First-principles data

| Formula | Case | Theory | Remark | C_Q (e²qQ/h) of ⁶⁷Zn [MHz] |
|---|---|---|---|---|
| melt-quenched amorphous InGaZnO4 (quench rate 3 K/ps) | Zn atom (bonded to 4 O; 3.46 Å from the defect) at an O vacancy (charge +2; the missing O was bonded to 2 In and 1 Zn; nearest metals In at 2.2 Å, Zn at 2.5 Å, Ga at 2.9 Å, In at 3.4 Å and Zn at 3.5 Å) | LAK on r2SCAN geometries | such values missed their lab check; a learned potential made the glass | -29.4 |